Within rev-vdW-DF2, the reaction 1/2 [CoCl2]2(g) + 6 SiH2I2(g) → CoSi2(s) + 3 SiI4(g) + SiCl2(g) + 6 H2(g) (remark: this method missed its lab check, putting depositions too far uphill) is found to have a ZPE-uncorrected reaction energy (electronic energies only) of -2.70 eV, a Gibbs free energy of reaction at 200 °C and 1 bar partial pressure of each gas of -4.08 eV, a Gibbs free energy of reaction at 300 °C and 1 bar partial pressure of each gas of -4.32 eV and a Gibbs free energy of reaction at 400 °C and 1 bar partial pressure of each gas of -4.58 eV. Within LAK ΔSCF on r2SCAN geometries, an O atom (neighbours Zn at 1.91 Å (which has 4 O), In at 2.16 Å (5 O), In at 2.24 Å (6 O), In at 2.33 Å (6 O)) in amorphous In-Ga-Zn-O (In:Ga:Zn = 3:2:1) (pristine, quenched model 2) (remark: not checked against measurements; a learned potential made the glass) is found to have an O 1s core-level binding energy shift relative to the O average in the defect-free film of -0.03 eV.